r2SCAN with HSE06's shift run on Si–Al–Ca–O–N glass (19.1 at.% Si, 14.5 at.% Al, 7.9 at.% Ca, 39.8 at.% O and 18.7 at.% N) (remark: a learned potential made the glass) finished: computed E_Tauc = 5.152 eV, refractive index (633 nm) = 1.760
r2SCAN with HSE06's shift run on Ti–Si–Nb–O glass (15.1 at.% Ti, 10 at.% Si, 7.1 at.% Nb and 67.8 at.% O) (remark: a learned potential made the glass) finished: computed E_Tauc = 4.262 eV, refractive index (633 nm) = 2.017
r2SCAN with HSE06's shift run on Zr–Hf–O glass (20.7 at.% Zr, 12.7 at.% Hf and 66.7 at.% O) (remark: a learned potential made the glass) finished: computed E_Tauc = 5.175 eV, refractive index (633 nm) = 2.156
r2SCAN with HSE06's shift run on Al–Si–Zn–O glass (22 at.% Al, 10.2 at.% Si, 7.1 at.% Zn and 60.6 at.% O) (remark: a learned potential made the glass) finished: computed E_Tauc = 4.823 eV, refractive index (633 nm) = 1.653
r2SCAN with HSE06's shift run on GeSiTe glass (atomic ratio Ge:Si:Te = 24:36:40) (remark: a learned potential made the glass; this method failed a lab check: Tauc gap, between like materials) finished: computed E_Tauc = 0.745 eV
r2SCAN with HSE06's shift run on amorphous Ta84Si16 oxide (remark: a learned potential made the glass) finished: computed E_Tauc = 4.797 eV, refractive index (633 nm) = 1.947
r2SCAN with HSE06's shift run on Hf–Ti–Al–O glass (22.9 at.% Hf, 6.2 at.% Ti, 5.1 at.% Al and 65.8 at.% O) (remark: a learned potential made the glass) finished: computed E_Tauc = 4.328 eV, refractive index (633 nm) = 2.117
r2SCAN with HSE06's shift run on SiAsSe glass (atomic ratio Si:As:Se = 24:7:69) (remark: a learned potential made the glass; this method failed a lab check: Tauc gap, between like materials) finished: computed E_Tauc = 2.303 eV
r2SCAN with HSE06's shift run on amorphous Al11Te89 oxide (remark: a learned potential made the glass) finished: computed E_Tauc = 3.539 eV, refractive index (633 nm) = 2.120
r2SCAN with HSE06's shift run on amorphous Si71Ca29 oxide (remark: a learned potential made the glass) finished: computed E_Tauc = 6.438 eV, refractive index (633 nm) = 1.567
r2SCAN with HSE06's shift run on Zr–Hf–Sr–O glass (20.6 at.% Zr, 8.2 at.% Hf, 6.8 at.% Sr and 64.4 at.% O) (remark: a learned potential made the glass) finished: computed E_Tauc = 5.193 eV, refractive index (633 nm) = 2.084
r2SCAN with HSE06's shift run on Hf–La–O glass (18.8 at.% Hf, 17.4 at.% La and 63.8 at.% O) (remark: a learned potential made the glass) finished: computed E_Tauc = 5.408 eV, refractive index (633 nm) = 2.048
r2SCAN with HSE06's shift run on GeSeS glass (atomic ratio Ge:Se:S = 33:30:37) (remark: a learned potential made the glass; this method failed a lab check: Tauc gap, between like materials) finished: computed E_Tauc = 1.877 eV
r2SCAN with HSE06's shift run on Y–La–O–N glass (30.8 at.% Y, 13.2 at.% La, 35.8 at.% O and 20.1 at.% N) (remark: a learned potential made the glass) finished: computed E_Tauc = 2.986 eV, refractive index (633 nm) = 2.310
r2SCAN with HSE06's shift run on amorphous Si39Al36B25 oxide (remark: a learned potential made the glass) finished: computed E_Tauc = 6.878 eV, refractive index (633 nm) = 1.513
r2SCAN with HSE06's shift run on amorphous Al70Mg30 oxide (remark: a learned potential made the glass) finished: computed E_Tauc = 5.204 eV, refractive index (633 nm) = 1.665
r2SCAN with HSE06's shift run on GaGeSe glass (atomic ratio Ga:Ge:Se = 21:39:40) (remark: a learned potential made the glass; this method failed a lab check: Tauc gap, between like materials) finished: computed E_Tauc = 0.841 eV
r2SCAN with HSE06's shift run on amorphous Si57Mg43 oxynitride with 27% N (remark: a learned potential made the glass) finished: computed E_Tauc = 5.390 eV, refractive index (633 nm) = 1.711
r2SCAN with HSE06's shift run on Hf–Sc–Si–Zr–O glass (18.5 at.% Hf, 9.4 at.% Sc, 3.8 at.% Si, 3.1 at.% Zr and 65.1 at.% O) (remark: a learned potential made the glass) finished: computed E_Tauc = 5.453 eV, refractive index (633 nm) = 2.032
r2SCAN with HSE06's shift run on amorphous Ge23Te66Se11 (remark: a learned potential made the glass; this method failed a lab check: Tauc gap, between like materials) finished: computed E_Tauc = 0.640 eV
r2SCAN with HSE06's shift run on Al–P–O glass (28.2 at.% Al, 8.4 at.% P and 63.4 at.% O) (remark: a learned potential made the glass) finished: computed E_Tauc = 6.259 eV, refractive index (633 nm) = 1.616
r2SCAN with HSE06's shift run on GaGeSiTe glass (atomic ratio Ga:Ge:Si:Te = 14:27:13:46) (remark: a learned potential made the glass; this method failed a lab check: Tauc gap, between like materials) finished: computed E_Tauc = 0.603 eV
r2SCAN with HSE06's shift run on Hf–Zr–Al–La–O glass (21.5 at.% Hf, 5.5 at.% Zr, 3.8 at.% Al, 3.8 at.% La and 65.4 at.% O) (remark: a learned potential made the glass) finished: computed E_Tauc = 5.343 eV, refractive index (633 nm) = 2.062
r2SCAN with HSE06's shift run on Hf–Si–Ta–Nb–O glass (17.3 at.% Hf, 6.4 at.% Si, 4.5 at.% Ta, 3.8 at.% Nb and 68.1 at.% O) (remark: a learned potential made the glass) finished: computed E_Tauc = 4.664 eV, refractive index (633 nm) = 2.022
r2SCAN with HSE06's shift run on Si–Al–B–O glass (17.5 at.% Si, 12 at.% Al, 6.9 at.% B and 63.5 at.% O) (remark: a learned potential made the glass) finished: computed E_Tauc = 6.930 eV, refractive index (633 nm) = 1.522
r2SCAN with HSE06's shift run on Ti–Ge–Si–O glass (28.3 at.% Ti, 3.3 at.% Ge, 1.7 at.% Si and 66.7 at.% O) (remark: a learned potential made the glass) finished: computed E_Tauc = 4.161 eV, refractive index (633 nm) = 2.271
r2SCAN with HSE06's shift run on GaSbTe glass (atomic ratio Ga:Sb:Te = 26:20:54) (remark: a learned potential made the glass; this method failed a lab check: Tauc gap, between like materials) finished: computed E_Tauc = 0.813 eV
r2SCAN with HSE06's shift run on Hf–Y–Mg–O glass (24.6 at.% Hf, 6.1 at.% Y, 5.4 at.% Mg and 63.8 at.% O) (remark: a learned potential made the glass) finished: computed E_Tauc = 5.513 eV, refractive index (633 nm) = 2.034
r2SCAN with HSE06's shift run on amorphous Nb92La8 oxide (remark: a learned potential made the glass) finished: computed E_Tauc = 4.169 eV
r2SCAN with HSE06's shift run on SbTeSe glass (atomic ratio Sb:Te:Se = 55:35:10) (remark: a learned potential made the glass; this method failed a lab check: Tauc gap, between like materials) finished: computed E_Tauc = 0.542 eV
r2SCAN with HSE06's shift run on Si–B–O–N glass (36.1 at.% Si, 5.9 at.% B, 12.2 at.% O and 45.9 at.% N) (remark: a learned potential made the glass) finished: computed E_Tauc = 4.565 eV, refractive index (633 nm) = 1.940
r2SCAN with HSE06's shift run on Hf–Zr–Ti–O glass (19.3 at.% Hf, 11.3 at.% Zr, 2.7 at.% Ti and 66.7 at.% O) (remark: a learned potential made the glass) finished: computed E_Tauc = 4.519 eV, refractive index (633 nm) = 2.133